DFT results

We ran r2SCAN+SOC on trigonal HgGdNaF<sub>6</sub> (P3) and found that its orbital moment μ<sub>L</sub> of Gd for spins parallel to the c axis is 0.013 μB and its orbital moment of Gd for a-axis magnetisation is 0.013 μB.